{"formula": "wurtzite-phase Al0.86Sc0.14N(0001) layer between two platinum (111) contacts held at the same potential", "case": "8 cation planes thick, ordered alloy with zigzag chains of the rarer cation, fcc Pt strained to fit the film, abrupt single-domain model, at the interface that the polarization points away from", "xc": "r2SCAN+rVV10", "remark": "not checked against measurements", "number of contacts from film N to electrode Pt, normalized by interface area [per nm²]": 11.5, "shortest N(film)–Pt(electrode) distance [Å]": 2.07, "avg. contact length, film N to electrode Pt [Å]": 2.13, "number of contacts from film Sc to electrode Pt, normalized by interface area [per nm²]": 6.6, "shortest Sc(film)–Pt(electrode) distance [Å]": 2.70, "avg. contact length, film Sc to electrode Pt [Å]": 3.28}
{"formula": "wurtzite-phase AlN(0001) layer between two platinum (111) contacts held at the same potential", "case": "16 cation planes thick, fcc Pt strained to fit the film, abrupt single-domain model, at the interface that the polarization points away from", "xc": "r2SCAN+rVV10", "remark": "not checked against measurements; an electrode reconstructed", "number of contacts from film N to electrode Pt, normalized by interface area [per nm²]": 12.0, "shortest N(film)–Pt(electrode) distance [Å]": 2.16, "avg. contact length, film N to electrode Pt [Å]": 2.16, "number of contacts from film Al to electrode Pt, normalized by interface area [per nm²]": 28.0, "shortest Al(film)–Pt(electrode) distance [Å]": 2.78, "avg. contact length, film Al to electrode Pt [Å]": 3.00}
{"formula": "a shorted capacitor of wurtzite Al0.67Sc0.33N (0001) between Pt(111) electrodes", "case": "8 cation planes thick, ordered alloy with zigzag chains of the rarer cation, at +2% biaxial strain, fcc Pt strained to fit the film, abrupt single-domain model, at the interface that the polarization points away from", "xc": "r2SCAN+rVV10", "remark": "not checked against measurements", "number of contacts from film N to electrode Pt, normalized by interface area [per nm²]": 10.4, "shortest N(film)–Pt(electrode) distance [Å]": 2.09, "avg. contact length, film N to electrode Pt [Å]": 2.13, "number of contacts from film Sc to electrode Pt, normalized by interface area [per nm²]": 13.9, "shortest Sc(film)–Pt(electrode) distance [Å]": 2.65, "avg. contact length, film Sc to electrode Pt [Å]": 3.29}